First-principles data

Mn3Ni12Cu (space group P4/mmm) was studied in r²SCAN, where its DOS at the Fermi level equals 0.63 per eV per atom.
Within r²SCAN, Hf2CuGa3 (space group R-3m) is found to have a DOS at the Fermi level of 0.51 per eV per atom.